First-principles data

According to DFT (PBEsol), HfTaWN3 in Imm2 has a density of 15.20 g/cc, a mean nearest-neighbor separation of 2.155 angstrom, a unit-cell parameter a of 3.066 angstrom, a b-axis length of 4.379 angstrom, a length of lattice vector c of 9.527 angstrom and an average of the 6 shortest interatomic distances from the W site of 2.224 angstrom.
According to DFT (PBEsol), Eu<sub>3</sub>In<sub>2</sub>O<sub>5</sub>F<sub>2</sub> in I4/mmm, #139 has a density of 7.243 g/cc, a mean nearest-neighbor separation of 2.254 angstrom, a unit-cell parameter a of 4.147 angstrom, a length of lattice vector c of 21.42 angstrom and a mean first-shell distance at the Eu site of 2.809 angstrom.
According to DFT (PBE), HfSiN in Cmmm, #65 has a density of 8.775 g/cc, a mean nearest-neighbor separation of 2.119 angstrom, a unit-cell parameter a of 7.304 angstrom, a b-axis length of 7.381 angstrom, a length of lattice vector c of 3.097 angstrom and an average of the 3 shortest interatomic distances from the Si site of 2.151 angstrom.
According to DFT (PBEsol), LaRu<sub>2</sub>Zn in P6<sub>3</sub>/mmc, #194 has a density of 9.587 g/cc, a mean nearest-neighbor separation of 2.712 angstrom, a unit-cell parameter a of 5.343 angstrom, a length of lattice vector c of 17.09 angstrom and an average of the 7 shortest interatomic distances from the Ru site of 2.651 angstrom.